Computed values

Formula & Space group & Method & Result \\
\hline
rhombohedral Nb-V-W compound NbV2W2 & R-3m, rhombohedral & r2SCAN meta-GGA & D(EF) with spin-orbit interaction 1.05 per eV per atom; atomisation energy per atom including spin-orbit effects 6.17 eV per atom \\
tetragonal Y-Ir-Ag compound Y2IrAg & P4/mmm, tetragonal & r2SCAN meta-GGA & D(EF) with spin-orbit interaction 0.61 per eV per atom \\
tetragonal Ti-Cu-Au compound Ti3Cu2Au2 & I4/mmm, tetragonal & r2SCAN meta-GGA & D(EF) with spin-orbit interaction 0.36 per eV per atom \\
orthorhombic Sr-La-Au compound SrLaAu3 & Cmcm, orthorhombic & r2SCAN meta-GGA & D(EF) with spin-orbit interaction 0.48 per eV per atom \\
orthorhombic lanthanum zinc telluride La2ZnTe & Cmcm, orthorhombic & r²SCAN+rVV10 & D(EF) with spin-orbit interaction 0.65 per eV per atom \\
monoclinic Sc-Co-Sn compound Sc4CoSn & C2/c, monoclinic & r2SCAN meta-GGA & D(EF) with spin-orbit interaction 0.62 per eV per atom \\
orthorhombic Ni-Rh-Ir compound NiRh6Ir5 & Cmmm, orthorhombic & r2SCAN meta-GGA & D(EF) with spin-orbit interaction 1.05 per eV per atom; atomisation energy per atom including spin-orbit effects 5.68 eV per atom \\
tetragonal Zr-Cu-Au compound Zr3Cu2Au & P4mm, tetragonal & r2SCAN meta-GGA & D(EF) with spin-orbit interaction 0.61 per eV per atom \\
Ca2In4Sn3 & C2/m & r2SCAN meta-GGA & D(EF) with spin-orbit interaction 0.51 per eV per atom \\
orthorhombic Sc-Hf-Co compound Sc2HfCo & Pnma, orthorhombic & r2SCAN meta-GGA & D(EF) with spin-orbit interaction 0.94 per eV per atom; atomisation energy per atom including spin-orbit effects 4.78 eV per atom \\
orthorhombic La-Pt-In compound La2Pt3In4 & Pnma, orthorhombic & r2SCAN meta-GGA & D(EF) with spin-orbit interaction 0.44 per eV per atom \\
Mg6AgSn & P-6m2 & r2SCAN meta-GGA & D(EF) with spin-orbit interaction 0.31 per eV per atom \\
tetragonal lanthanum cobalt iridium phosphide La2CoIr3P4 & P-4m2, tetragonal & r2SCAN meta-GGA & D(EF) with spin-orbit interaction 0.44 per eV per atom; atomisation energy per atom including spin-orbit effects 5.59 eV per atom \\
tetragonal Nb-Ir-Pt compound NbIr2Pt & P4/mmm, tetragonal & r2SCAN meta-GGA & D(EF) with spin-orbit interaction 0.60 per eV per atom; atomisation energy per atom including spin-orbit effects 6.69 eV per atom \\
hexagonal Cu-Al-Sn compound Cu6AlSn & P-6m2, hexagonal & r2SCAN meta-GGA & D(EF) with spin-orbit interaction 0.29 per eV per atom \\
hexagonal yttrium antimonide Y5Sb3 & P6_3/mcm, hexagonal & r²SCAN+rVV10 & D(EF) with spin-orbit interaction 0.61 per eV per atom \\